Q: What does r2SCAN on HSE06 geometries give for the (Be_Al + Y_Al) complex in 2H-aluminum nitride (charge 0, spin 1/2, about C1 symmetry, nucleus: Al with 4 N at 1.84 to 1.94 Å, 1.94 Å from the atom with the most spin) (remark: the isotropic part lacks core polarization)?
A: The isotropic ²⁷Al hyperfine coupling a is -19.1 MHz and the axial ²⁷Al hyperfine coupling b (A∥ = a + 2b) is 0.62 MHz.

Task: estimate the HSE06 hybrid DFT result for C on O's site next to Y on Al's site in alpha-Al2O3 (space group R-3c) (charge -1, spin 1/2, about C1 symmetry, nucleus: Al with 5 O at 1.85 to 2.04 Å and 1 C at 1.91 Å, 1.91 Å from the atom with the most spin) (remark: the isotropic part lacks core polarization).
Answer: isotropic ²⁷Al hyperfine coupling a -37.8 MHz and axial ²⁷Al hyperfine coupling b (A∥ = a + 2b) 2.59 MHz